compound & symmetry & system & theory & remark & result \\
\hline
YNi4In & #216 & Va_Ni⁰ defect, calculated in a cell of 24 atoms & r2SCAN+rVV10 & - & electronic density of states near the Fermi level (within about 0.4 eV) 0.767 states/eV per atom \\
Hf5SnSb2 & C2/c & Ge substituting for Sn, 1 in 4 & r2SCAN+D3(BJ)-ATM & - & electronic density of states near the Fermi level (within about 0.4 eV) 0.624 states/eV per atom \\
Nb2WSe2Te4 & #156 & W_Te⁰ defect (site 4 of 4), calculated in a cell of 36 atoms & vdW-DF-cx & - & electronic density of states near the Fermi level (within about 0.4 eV) 0.509 states/eV per atom \\
AlIn7 & #187 & - & DFT-r2SCAN & - & electronic density of states near the Fermi level (within about 0.4 eV) 0.438 states/eV per atom; alloy formation energy referenced to the P63/mmc phases of aluminum and indium 72.21 meV per atom \\
IrPtCuAl & #216 & - & DFT-PBEsol & doubtful & electronic density of states near the Fermi level (within about 0.4 eV) 0.418 states/eV per atom \\
MgTiTa & #129 & Al_Mg defect, 25% Al doping & DFT-PBEsol & - & electronic density of states near the Fermi level (within about 0.4 eV) 0.966 states/eV per atom \\
Mg2RhIn3 & #51 & Va_In⁰ defect (8-fold site), calculated in a cell of 24 atoms & DFT-HSE06 & - & electronic density of states near the Fermi level (within about 0.4 eV) 0.346 states/eV per atom \\
Ba3ScBi2O9 & #164 & Va_Bi⁰ defect, calculated in a cell of 30 atoms & MS-PBEl & - & electronic density of states near the Fermi level (within about 0.4 eV) 0.639 states/eV per atom \\
4Hb-tantalum(IV) selenide & - & Cu_Ta defect (site 2 of 2), 1 out of 12 & rVV10 & - & electronic density of states near the Fermi level (within about 0.4 eV) 0.603 states/eV per atom \\
V2MoSi2 & P4/mbm & - & DFT-HSE06 & - & electronic density of states near the Fermi level (within about 0.4 eV) 0.500 states/eV per atom \\
PtCoGa & #2 & - & DFT-HSE06 & - & electronic density of states near the Fermi level (within about 0.4 eV) 0.285 states/eV per atom; degree of spin polarisation around EF -6.10 %; largest local magnetic moment (spin contribution) 2.027 μB \\
Ir6CoNi & #12 & Va_Ir⁰ defect (next to 3 Co, 8 Ir and 1 Ni), calculated in a cell of 32 atoms & r2SCAN+rVV10 & - & electronic density of states near the Fermi level (within about 0.4 eV) 0.986 states/eV per atom; degree of spin polarisation around EF -14.17 %; net spin magnetisation per cell 15.07 μB; largest local magnetic moment (spin contribution) 2.101 μB \\
Ta2Co & #140 & Ni_Co defect, 1 out of 8 & DFT-HSE06 & - & electronic density of states near the Fermi level (within about 0.4 eV) 0.651 states/eV per atom \\
Ir3RhIn4 & #139 & Ir_In⁰ defect, calculated in a cell of 32 atoms & DFT-PBEsol & - & electronic density of states near the Fermi level (within about 0.4 eV) 0.589 states/eV per atom \\
La6Ge2AsTe3 & #2 & Va_Te⁰ defect (site 2 of 2), calculated in a cell of 36 atoms & DFT-PBEsol & - & electronic density of states near the Fermi level (within about 0.4 eV) 0.404 states/eV per atom \\
Y2AuZn & P4/mmm & Cd substituting for Au, 1 in 8 & HSEsol & - & electronic density of states near the Fermi level (within about 0.4 eV) 0.517 states/eV per atom \\